Simulation summary

compound & functional & remark & thermodynamic threshold (T = 0 K) [eV] \\
\hline
the gas-phase dissociative ionization e⁻ + Ga(OAc)2 → Ga(OAc)⁺ + OAc + 2 e⁻ & PBE0-D3(BJ)//ωB97X-D3(BJ) & not checked against measurements & 11.05 \\